Q: What does a thermal average over PBEsol's bands (fitted to HSE06's, with spin-orbit coupling) give for Tl2Li2GeTe4 in Fmm2?
A: The HSE06 conductivity effective mass of electrons is 0.519 m_0.

Q: What does r2SCAN+U give for MoGaO3 in C2/c (remark: without scattering by spins)?
A: The a-axis lattice thermal conductivity κ_lat at room temperature (r2SCAN+U, phonon BTE) is 15.15 W/m-K, the b-axis lattice thermal conductivity κ_l at room temperature from Boltzmann transport theory at the r²SCAN+U level is 11.86 W/m-K, the phonon thermal conductivity in the c direction at room temperature from the BTE with r2SCAN+U force constants is 17.55 W/m-K, the largest principal value of the r2SCAN+U BTE lattice thermal conductivity tensor at room temperature is 17.61 W/m-K and the average lattice thermal conductivity of the isotopically pure crystal at room temperature (BTE, r2SCAN+U) is 14.80 W/m-K.